When NbMnRuIr [F-43m] is calculated with DFT (LDA), the net magnetization is 1.18 μ_B/atom.

We ran DFT-r2SCAN on Al4SnSb2Te [I-42m] and found that its E_f is -0.22 eV atom⁻¹.

When Pd4AlGa3 [Im-3m] is calculated with DFT-HSE06, the near-Fermi-level density of states (DOS, window half-width ≈ 0.4 eV) is 0.289 states/eV per atom, the arithmetic mean of the Voigt and Reuss shear moduli is 42.00 GPa, the E_Hill is 115.6 GPa, the max. Γ phonon freq. (computed cell) is 233.9 cm-1, the ν_VRH is 0.376 and the longitudinal wave speed c_L in a polycrystal is 4.721 km/s.

We ran HSE06+D3(BJ) on rhombohedral YInSe3 [R3m, #160] (remark: doubtful: it includes the strain energy of another functional's geometry) and found that its E_f is -1.39 eV atom⁻¹.